MS2 gives rock-salt tin carbide a volume of 13.2 Å^3/atom.